monoclinic HfO2(001) on amorphous SiO2, Hf atom (bonded to 6 O at 2.02 to 2.24 Å; 2.1 Å from the defect's centre; 4.0 Å into the monoclinic HfO2 from the interface) at an O vacancy (charge -1; spin moment 1 μB; 2.5 Å into the monoclinic HfO2 from the interface) in a stack / PBEsol ΔSCF on HSE06 geometries (remark: atoms' shifts narrowly missed their lab check; one small model of the interface; the frozen core made Hf's shifts 21% too large in test molecules) / initial-state component of the Hf 4f CLS vs. the same atom in the defect-free cell: -0.71 eV